Calculated properties

vdW-DF-C09 run on cubic perovskite NbBaO₃ finished: enthalpy of formation = -3.3 eV per atom
r2SCAN run on orthorhombic ordered Nb₃Al₀.₅Ga₀.₅ (No. 38) finished: enthalpy of formation = -0.2 eV per atom
r2SCAN run on orthorhombic AuRuY (No. 74) finished: enthalpy of formation = -0.5 eV per atom
HSE06 run on hexagonal Ru₇Ge₃Si (No. 187) (remark: doubtful) finished: enthalpy of formation = -0.1 eV per atom
HSE06 run on tetragonal MnScGe (No. 129) (remark: doubtful: it includes the strain energy of another functional's geometry) finished: enthalpy of formation = -0.5 eV per atom
HSE06 run on tetragonal AlCu₂Ag (No. 123) (remark: doubtful: it includes the strain energy of another functional's geometry) finished: enthalpy of formation = -0.1 eV per atom
HSE06 run on orthorhombic Ba₃C (No. 67) finished: enthalpy of formation = 0.6 eV per atom
r2SCAN+SOC run on orthorhombic SnPbS₃ (No. 63) finished: enthalpy of formation = -0.5 eV per atom
PET-MAD-S 1.6 (machine-learned potential) run on orthorhombic RuZrSi (No. 62) finished: enthalpy of formation = -1.0 eV per atom
SevenNet-0 (machine-learned potential) run on rhombohedral PbHfZn₂O₆ (No. 146) finished: enthalpy of formation = -1.9 eV per atom
r2SCAN run on Li3PtPd8 (R-3m) finished: enthalpy of formation = -0.1 eV per atom
PBEsol run on tetragonal HgCu₂SiSe₄ (No. 121) finished: enthalpy of formation = -0.3 eV per atom
LDA run on cubic Mo₂Ta (No. 227) finished: enthalpy of formation = 0.1 eV per atom
rev-vdW-DF2 run on Ga4Al3As7 (C2), C2 order with 48% unlike pairs (remark: doubtful: it includes the strain energy of another functional's geometry) finished: enthalpy of formation = -0.4 eV per atom
LAK run on Pb2SeS3 (Pmc21) (remark: doubtful: it includes the strain energy of another functional's geometry) finished: enthalpy of formation = -0.5 eV per atom
MACE-MPA-0 (machine-learned potential) run on trigonal Mn₃Mg₃Se₂Te₄ (No. 156) finished: enthalpy of formation = -0.6 eV per atom
PBEsol+SOC run on tetragonal Cu₄Ge (No. 125) (remark: doubtful: it relaxed to a cell whose proportions differ from the given one's by over 8%) finished: enthalpy of formation = 0.1 eV per atom
PBEsol run on monoclinic Pb₅SnS₆ (No. 10) finished: enthalpy of formation = -0.5 eV per atom
HSE06 run on Sr4As2ClBr (P-1), P-1 order finished: enthalpy of formation = -1.8 eV per atom
r2SCAN run on tetragonal Ni₂Pd₂GeSi (No. 99) finished: enthalpy of formation = -0.6 eV per atom
vdW-DF3-opt1 run on monoclinic Al₂Hf₂C₃ (No. 12) (remark: doubtful: it includes the strain energy of another functional's geometry) finished: enthalpy of formation = -0.5 eV per atom
SCAN run on rhombohedral RuTi₄ (No. 166) finished: enthalpy of formation = -0.4 eV per atom
optB88-vdW run on Sb2O3 (P21/c) (remark: doubtful: it relaxed to a cell whose proportions differ from the given one's by over 8%) finished: enthalpy of formation = -1.4 eV per atom; vs measured: Sb2O3 (phase not stated): formation enthalpy -165.4 kcal/mol (291 K)
PET-OMAD-S (machine-learned potential) run on rhombohedral Ga₂Al₅As₄Bi₃ (No. 160) finished: enthalpy of formation = -0.1 eV per atom
LDA run on orthorhombic C₃H₅As₃O₈ (No. 36) (remark: doubtful: it includes the strain energy of another functional's geometry) finished: enthalpy of formation = -0.7 eV per atom
PBEsol run on orthorhombic Au₃Ge (No. 59) finished: enthalpy of formation = 0.0 eV per atom
r2SCAN run on rhombohedral MgCaO₄ (No. 148), P-1 order with 50% unlike pairs finished: enthalpy of formation = -2.0 eV per atom
MACE-MPA-0 (machine-learned potential) run on trigonal VHf₃Se₇Te (No. 156) (remark: doubtful: it includes the strain energy of another functional's geometry) finished: enthalpy of formation = -1.1 eV per atom
MACE-MPA-0 (machine-learned potential) run on monoclinic Al₆NiCoRh₄ (No. 12) finished: enthalpy of formation = -0.9 eV per atom
r2SCAN run on tetragonal PtNi₃Ta₈ (No. 98) finished: enthalpy of formation = -0.3 eV per atom
MACE-MPA-0 (machine-learned potential) run on Ba4Ga3Si (Pmm2) finished: enthalpy of formation = -0.4 eV per atom
PET-OMAD-S (machine-learned potential) run on trigonal Zn₃Mg₃Se₄Te₂ (No. 156) finished: enthalpy of formation = -0.8 eV per atom